DFT results

Formula & Symmetry & Theory & Stiffness coefficient c$_{11}$ [GPa] & Stiffness coefficient c$_{12}$ [GPa] & Stiffness coefficient c$_{13}$ [GPa] & Stiffness coefficient c$_{22}$ [GPa] & Stiffness coefficient c$_{23}$ [GPa] & Stiffness coefficient c$_{33}$ [GPa] \\
\hline
SrRh(PO$_{4}$)$_{2}$ & C2/m, No. 12 & r2SCAN & 118 & 54.0 & 29.8 & 220 & 80.9 & 132 \\